EuIF (space group P4/nmm, #129) | r2SCAN+rVV10 | net magnetization 1.06 T
MnVTe4 (space group P2/m) | r2SCAN+rVV10 | net magnetization 0.34 T | electron spin polarisation at εF 45 %